Simulation summary

We ran r²SCAN on a near-interface V_P at the HfO$_{2}$/InP(001) interface, In-terminated (4.9 Å into the InP from interface 2, the lower cation-terminated (001) face of InP against HfO2, at a site bonded to 4 In) (remark: one site in one model; shallow levels aren't counted) and found that its equilibrium charge state with E$_{F}$ = E$_{VBM}$ of InP is 1 e and its stable defect charge state at E$_{F}$ = E$_{C}$ of InP is -1 e.